Relaxed structures from a DFT study of CCCHCC adsorbed on Al/Ru-terminated RuAl(110)

They can include metastable forms and reference structures, such as a clean host or a free molecule. Learned potentials proposed many of the starting structures, and made any amorphous part.

A slab (Al32C5HRu32), relaxed in rev-vdW-DF2 with the first 32 atoms held:
70
Lattice="10.3674 0 0 -3.4558 9.7744 0 0 0 22.5" pbc="T T F"
Ru 0.864 1.222 6
Al 3.456 1.222 6
Ru 6.048 1.222 6
Al 8.639 1.222 6
Al 0 3.665 6
Ru 2.592 3.665 6
Al 5.184 3.665 6
Ru 7.776 3.665 6
Ru -0.864 6.109 6
Al 1.728 6.109 6
Ru 4.32 6.109 6
Al 6.912 6.109 6
Al -1.728 8.553 6
Ru 0.864 8.553 6
Al 3.456 8.553 6
Ru 6.048 8.553 6
Al 0 0 8.116
Ru 2.592 0 8.116
Al 5.184 0 8.116
Ru 7.776 0 8.116
Ru -0.864 2.444 8.116
Al 1.728 2.444 8.116
Ru 4.32 2.444 8.116
Al 6.912 2.444 8.116
Al -1.728 4.887 8.116
Ru 0.864 4.887 8.116
Al 3.456 4.887 8.116
Ru 6.048 4.887 8.116
Ru -2.592 7.331 8.116
Al 0 7.331 8.116
Ru 2.592 7.331 8.116
Al 5.184 7.331 8.116
Ru 0.853 1.209 10.2
Al 3.449 1.211 10.24
Ru 6.03 1.224 10.215
Al 8.622 1.208 10.223
Al -0.004 3.673 10.2
Al 5.202 3.666 10.199
Ru 7.781 3.665 10.204
Ru -0.843 6.111 10.222
Ru 4.326 6.115 10.208
Al 6.928 6.114 10.221
Al -1.736 8.543 10.156
Ru 0.865 8.55 10.243
Al 3.47 8.562 10.16
Ru 6.052 8.55 10.21
Ru 2.593 3.666 10.253
Al 1.735 6.109 10.252
Al 5.155 0.008 12.332
Al 10.279 0.052 12.346
Al 1.586 2.436 12.251
Ru 9.429 2.496 12.282
Ru 6.126 4.842 12.295
Al 3.599 4.895 12.292
Al 5.27 7.282 12.335
Ru -2.528 7.425 12.293
Al 0.03 7.352 12.348
Ru 4.252 9.686 12.3
Al 6.878 2.367 12.357
Ru 4.286 2.465 12.416
Ru 0.831 4.892 12.433
Al -1.717 4.971 12.357
Ru 2.632 7.375 12.399
Ru -0.92 9.751 12.422
C 3.013 1.327 13.69
C 2.301 5.955 13.688
C 3.087 2.602 14.134
C 2.153 4.805 14.279
C 2.264 3.523 14.809
H 1.631 3.202 15.645

A slab (Al32C5HRu32), relaxed in rev-vdW-DF2 with the first 32 atoms held:
70
Lattice="10.3674 0 0 -3.4558 9.7744 0 0 0 22.5" pbc="T T F"
Ru 0.864 1.222 6
Al 3.456 1.222 6
Ru 6.048 1.222 6
Al 8.639 1.222 6
Al 0 3.665 6
Ru 2.592 3.665 6
Al 5.184 3.665 6
Ru 7.776 3.665 6
Ru -0.864 6.109 6
Al 1.728 6.109 6
Ru 4.32 6.109 6
Al 6.912 6.109 6
Al -1.728 8.553 6
Ru 0.864 8.553 6
Al 3.456 8.553 6
Ru 6.048 8.553 6
Al 0 0 8.116
Ru 2.592 0 8.116
Al 5.184 0 8.116
Ru 7.776 0 8.116
Ru -0.864 2.444 8.116
Al 1.728 2.444 8.116
Ru 4.32 2.444 8.116
Al 6.912 2.444 8.116
Al -1.728 4.887 8.116
Ru 0.864 4.887 8.116
Al 3.456 4.887 8.116
Ru 6.048 4.887 8.116
Ru -2.592 7.331 8.116
Al 0 7.331 8.116
Ru 2.592 7.331 8.116
Al 5.184 7.331 8.116
Ru 0.886 1.239 10.175
Al 3.482 1.233 10.225
Ru 6.068 1.219 10.213
Al -0.003 3.65 10.202
Ru 2.591 3.658 10.2
Al 5.19 3.671 10.197
Al 1.705 6.088 10.216
Ru 4.306 6.105 10.198
Al 6.904 6.099 10.232
Ru 0.875 8.547 10.19
Ru 6.048 8.545 10.241
Al -1.693 8.551 10.165
Al 3.439 8.556 10.194
Al 8.646 1.232 10.251
Ru 7.789 3.683 10.286
Ru -0.889 6.092 10.254
Al 0.217 0.001 12.184
Al 4.986 7.337 12.247
Al 5.224 0.072 12.346
Al 1.792 2.374 12.346
Ru 4.364 2.526 12.305
Al 6.9 2.466 12.298
Ru 0.837 4.773 12.301
Al 3.362 4.924 12.342
Al 0.021 7.237 12.327
Ru 2.496 7.356 12.286
Ru -0.752 9.702 12.281
Ru 5.949 4.993 12.44
Ru -2.534 7.37 12.364
Ru 4.32 9.732 12.4
Ru 9.532 2.313 12.494
Al -1.678 4.781 12.48
C 9.238 0.735 13.665
C 7.404 5.733 13.663
C 6.413 6.7 13.792
C 5.729 9.164 13.864
C 6.584 8.063 14.263
H 7.303 8.242 15.071

A slab (Al32C5HRu32), relaxed in rev-vdW-DF2 with the first 32 atoms held:
70
Lattice="10.3674 0 0 -3.4558 9.7744 0 0 0 22.5" pbc="T T F"
Ru 0.864 1.222 6
Al 3.456 1.222 6
Ru 6.048 1.222 6
Al 8.639 1.222 6
Al 0 3.665 6
Ru 2.592 3.665 6
Al 5.184 3.665 6
Ru 7.776 3.665 6
Ru -0.864 6.109 6
Al 1.728 6.109 6
Ru 4.32 6.109 6
Al 6.912 6.109 6
Al -1.728 8.553 6
Ru 0.864 8.553 6
Al 3.456 8.553 6
Ru 6.048 8.553 6
Al 0 0 8.116
Ru 2.592 0 8.116
Al 5.184 0 8.116
Ru 7.776 0 8.116
Ru -0.864 2.444 8.116
Al 1.728 2.444 8.116
Ru 4.32 2.444 8.116
Al 6.912 2.444 8.116
Al -1.728 4.887 8.116
Ru 0.864 4.887 8.116
Al 3.456 4.887 8.116
Ru 6.048 4.887 8.116
Ru -2.592 7.331 8.116
Al 0 7.331 8.116
Ru 2.592 7.331 8.116
Al 5.184 7.331 8.116
Ru 0.846 1.216 10.246
Al 3.431 1.23 10.182
Ru 6.032 1.214 10.201
Al 8.616 1.227 10.213
Al 5.179 3.648 10.232
Al 0 3.665 10.22
Ru 2.583 3.674 10.218
Ru 7.763 3.666 10.197
Ru -0.865 6.112 10.225
Al 1.74 6.092 10.235
Ru 4.315 6.104 10.216
Al 6.901 6.117 10.204
Al -1.747 8.57 10.24
Ru 0.887 8.579 10.18
Al 3.478 8.551 10.174
Ru 6.063 8.566 10.256
Al 0.043 7.446 12.118
Ru 4.221 2.341 12.3
Al 1.639 2.489 12.315
Ru 9.393 2.494 12.295
Al 3.529 4.812 12.318
Al -1.705 4.904 12.339
Ru 6.092 4.89 12.299
Al 5.211 7.304 12.326
Ru 4.238 9.729 12.287
Al 10.21 0.119 12.397
Al 6.823 2.424 12.355
Ru 0.863 4.904 12.438
Ru -2.575 7.317 12.431
Ru 2.645 7.3 12.392
Al 1.732 9.737 12.369
Ru -0.831 9.762 12.449
C 1.3 6.615 13.618
C -2.412 9.081 13.686
C -1.32 8.299 13.911
C 0.069 6.229 13.974
C -1.171 6.927 14.318
H -1.852 6.507 15.065

A slab (Al32C5HRu32), relaxed in rev-vdW-DF2 with the first 32 atoms held:
70
Lattice="10.3674 0 0 -3.4558 9.7744 0 0 0 22.5" pbc="T T F"
Ru 0.864 1.222 6
Al 3.456 1.222 6
Ru 6.048 1.222 6
Al 8.639 1.222 6
Al 0 3.665 6
Ru 2.592 3.665 6
Al 5.184 3.665 6
Ru 7.776 3.665 6
Ru -0.864 6.109 6
Al 1.728 6.109 6
Ru 4.32 6.109 6
Al 6.912 6.109 6
Al -1.728 8.553 6
Ru 0.864 8.553 6
Al 3.456 8.553 6
Ru 6.048 8.553 6
Al 0 0 8.116
Ru 2.592 0 8.116
Al 5.184 0 8.116
Ru 7.776 0 8.116
Ru -0.864 2.444 8.116
Al 1.728 2.444 8.116
Ru 4.32 2.444 8.116
Al 6.912 2.444 8.116
Al -1.728 4.887 8.116
Ru 0.864 4.887 8.116
Al 3.456 4.887 8.116
Ru 6.048 4.887 8.116
Ru -2.592 7.331 8.116
Al 0 7.331 8.116
Ru 2.592 7.331 8.116
Al 5.184 7.331 8.116
Ru 0.869 1.224 10.23
Al 3.47 1.212 10.234
Ru 6.04 1.202 10.236
Al 8.638 1.218 10.185
Al -0.011 3.673 10.241
Ru 2.591 3.66 10.23
Al 5.193 3.659 10.181
Ru 7.784 3.672 10.209
Ru -0.868 6.098 10.209
Al 1.731 6.112 10.185
Ru 4.323 6.098 10.202
Al 6.905 6.114 10.233
Al -1.719 8.546 10.181
Al 3.474 8.539 10.218
Ru 0.879 8.566 10.236
Ru 6.058 8.553 10.202
Ru 7.854 0.011 12.288
Al 6.904 2.416 12.314
Al 1.712 2.454 12.25
Ru 6 4.814 12.296
Al 8.549 4.95 12.331
Al 0.025 7.346 12.314
Ru 2.609 7.253 12.289
Ru -2.538 7.4 12.295
Al -0.005 0.027 12.352
Ru 2.555 0.021 12.393
Ru 4.286 2.469 12.393
Ru 9.441 2.492 12.392
Ru 0.797 4.929 12.393
Al 3.428 4.882 12.353
Al 5.222 7.304 12.352
Al 1.873 9.671 12.413
C 4.096 0.767 13.633
C 0.43 3.36 13.665
C 2.995 1.547 13.881
C 1.159 2.843 14.615
C 2.226 2.087 14.98
H 2.518 1.873 16.012
